Calculated properties

PBE predicts that the (11-20) surface plane of TlSbTe2 [No. 166] (4.5 Å film) has an ionization energy of 4.68 eV.
PW91 predicts that MnP-type NiSi [Pnma] (remark: doubtful: it includes the strain energy of another functional's geometry) has a ΔEf of -0.48 eV atom⁻¹. Experimentally, it has a formation enthalpy of -20.6 kcal/mol (298 K).